DFT results

With r2SCAN+rVV10, we obtain for a neutral Se atom on Ge's site in Cl/Ge(001)-(2×1) (periodic surface cell, 1.28 nm²) a mean Se–host bond length in the top atomic layer, without that site's Cl of 2.53 Å.